DFT (PBEsol) predicts that Ruddlesden–Popper Li2SrNb2O7 [#139] has a calculated smallest direct gap of 1.995 eV.